Simulation summary

OH-terminated m-ZrO2(-111) (4.5 bridging OH nm⁻²), Si atom (bonded to 3 O and C) of intact adsorbed (3-aminopropyl)triethoxysilane, surface coverage 0.75 nm⁻² by PBEsol ΔSCF on r2SCAN+rVV10 geometries (remark: its lab check passed, but had no case like this; a bond of the surface opens) → Si 2p3/2 core-level binding energy (CLBE, from the surface's pre-adsorption vacuum level, aligned to one measured peak) 106.95 eV
(0001)-oriented hexagonal La2O3 with a hydroxylated surface carrying 10.0 OH sites per nm², Si atom (in Cl2HSi; bonded to H and 2 Cl, and to O of the surface) of reacted SiHCl3 (split into Cl2HSi (on O) and Cl (on La)), surface coverage 0.83 nm⁻² by PBEsol ΔSCF on r2SCAN+rVV10 geometries (remark: its lab check passed, but had no case like this; one of several forms of this termination; the surface is metastable, as it has a lower form; other products may be lower; a little less sure, as it converged slowly) → Si 2p3/2 core-level binding energy (CLBE, from the surface's pre-adsorption vacuum level, aligned to one measured peak) 106.22 eV